Computed values

With PET-OMAD-S (machine-learned potential), we obtain for AuCu2GaS4 [Ama2] a transverse speed of sound in a polycrystal of 1.866 km/s and an elastic Debye temperature of 236.9 K.

With DFT (PBEsol), we obtain for Mg6Te5Se [C2/m] (under +3.6% shear between [001] and [010]) a hole mass (harmonic mean over directions) of 0.296 m_e, an energy relative to the unstrained cell of 3.417 meV/atom and a shear stress of 1.225 GPa.

Calculations on Ni2Pt2Co3Mn3 [P4mm] with PET-OMat-S (machine-learned potential) (remark: without LO-TO splitting) yield a top optical phonon of 258 cm-1.

Calculations on SnCu8Ca4GeAs6 [I-42m] with PET-OMAD-S (machine-learned potential) yield an elastic constant C44 of 30.33 GPa, a Poisson's ratio (Hill average) of 0.326, a longitudinal speed of sound in a polycrystal of 4.481 km/s, a transverse speed of sound in a polycrystal of 2.276 km/s and an elastic Debye temperature of 292.3 K.

Calculations on RuAgCu2 [P2/m] (on the lattice of NiAgCu2) with PBEsol+SOC yield a density of states within about 0.2 eV of the Fermi level of 0.663 states/eV per atom.

With DFT (PBEsol), we obtain for Ag2MgF8 [I422] an energy of formation of -1.66 eV/atom.

With hybrid DFT (HSE06), we obtain for Cl [I4/mmm] a density of states within about 0.2 eV of the Fermi level of 0.362 states/eV per atom and a mean Fermi velocity of 13.71 10⁵ m/s.

With hybrid DFT (HSE06), we obtain for AuCdF5 [P-1] (fixed CaAuF5 cell) a mean electron mass of 1.26 m_e.

Calculations on Ni2MnTa [P4/mmm] with RPA@PBEsol (remark: doubtful: it includes the strain energy of another functional's geometry) yield an energy of formation of -0.19 eV/atom.

With SevenNet-0 (machine-learned potential), we obtain for Al3MgBa [I-4m2] a shear modulus (Hill average) of 11.76 GPa, a Young's modulus (Hill average) of 31.79 GPa, an elastic constant C11 of 51.66 GPa, an elastic constant C12 of 18.98 GPa, an elastic constant C13 of 32.82 GPa and an elastic constant C33 of 53.54 GPa.

With DFT (PBEsol), we obtain for Nb6NiAg [Pm-3] a bulk modulus of 189 GPa.

Calculations on TiMnTe4 [P-3m1] (+3% biaxial strain in the (0001) plane) with BEEF-vdW yield a volume of 28.9 Å³/atom.

Calculations on cubic Laves phase Cr2Nb (at 4.5 gigapascals) with DFT (PBEsol) yield a density of states within about 0.2 eV of the Fermi level of 1.161 states/eV per atom.

Calculations on C16H10ZnN4O2 [P-1] (at 1 GPa) with rVV10 yield a hole mass (harmonic mean over directions) of 2.249 m_e.

Calculations on PbHgBeSe4 [I-4] with DFT (PBEsol) yield an energy of formation of -0.28 eV/atom.

With hybrid DFT (HSE06), we obtain for ZnTl2F4 [I4/mmm] (+1% (001) biaxial strain) a calculated smallest direct gap of 4.968 eV, a median energy of the optical transitions of 8.791 eV, an energy relative to the unstrained cell of 0.410 meV/atom and a mean in-plane stress, positive in tension of 0.596 GPa.

With RPA@r2SCAN, we obtain for Cu2PdSi [I-4m2] an energy of formation of -0.22 eV/atom.

Calculations on KCN5O2 [Cc] (-0.5% (001) biaxial strain) with hybrid DFT (HSE06) yield a lattice constant a of 11.51 Å, a lattice constant b of 5.185 Å, a lattice constant c of 8.838 Å, a density of 1.934 g/cm³, a mean distance to the nearest neighbour of 1.455 Å and a shortest distance from C to its first shell of neighbours of 1.326 Å.

Calculations on FeCr3Hf2 [R-3m] with MACE-MPA-0 (machine-learned potential) yield a lowest optical phonon at the zone centre (negative if imaginary) of 130.4 cm⁻¹.

Calculations on Co6NiGe [P-6m2] (+0.75% (0001) biaxial strain) with DFT (PBEsol) yield a volume of 10.8 Å³/atom.

With PET-MAD-S 1.6 (machine-learned potential), we obtain for SnAlAg4Sb2 [P-4m2] a volume of 21.4 Å³/atom.

With HSE06@PBE, we obtain for InAlPAs [Pmm2] a calculated band gap of 1.77 eV.

With mBEEF, we obtain for NiAsO2 [P1] (moments aligned ferromagnetically) a net moment of 0.25 μB/atom.

With PET-OMAD-S (machine-learned potential), we obtain for Hg4LaZn [Pmma] a shear modulus (Hill average) of 14.23 GPa, a Young's modulus (Hill average) of 39.54 GPa, a Poisson's ratio (Hill average) of 0.389, a longitudinal speed of sound in a polycrystal of 2.537 km/s, a transverse speed of sound in a polycrystal of 1.080 km/s and an elastic Debye temperature of 128.1 K.